Computed values

crystal; case; theory; remark; quadrupole coupling C_Q of ¹⁷O [MHz]; field-gradient asymmetry η
amorphous InGaZnO4 (cooled at 3 K/ps); "O atom (bonded to 2 In and 2 Zn; 2.96 Å from the defect) at an O vacancy (charge +2; the missing O was bonded to 2 In, 1 Ga and 1 Zn; nearest metals In at 2.3 Å, Zn at 2.4 Å, In at 2.4 Å, Ga at 2.7 Å and Zn at 3.2 Å)"; r²SCAN; "such values missed their lab check; a learned potential made the glass"; -2.74; 0.54